Calculated properties

full-Heusler SnPd₂Sc, scandium-site tantalum, 1 in 8
functional: TM
DOS within ~0.4 eV of EF: 0.452 states/eV per atom

Ir₅Ru₉ (P3m1, no. 156)
functional: LDA
DOS within ~0.4 eV of EF: 0.885 states/eV per atom

AuNiBi (F-43m), Zn substituting for Ni, 1 in 8
functional: MVS
remark: doubtful
DOS within ~0.4 eV of EF: 0.493 states/eV per atom

MoW₆ (Fmmm, no. 69)
functional: vdW-DF3-opt2
DOS within ~0.4 eV of EF: 0.543 states/eV per atom

AgPd₃La₂P₄ (C222, no. 21), palladium-site copper (4-fold site), 1 in 9
functional: vdW-DF2
DOS within ~0.4 eV of EF: 0.401 states/eV per atom

CaMgAu5 (I-4m2)
functional: HSE06
DOS within ~0.4 eV of EF: 0.304 states/eV per atom

InTi₂ (I4/mmm, no. 139)
functional: LDA
DOS within ~0.4 eV of EF: 1.020 states/eV per atom

Ga₂CuPd₄Sc (P4/mmm, no. 123), neutral palladium antisite on the scandium site, 32-atom cell
functional: PBEsol
DOS within ~0.4 eV of EF: 0.459 states/eV per atom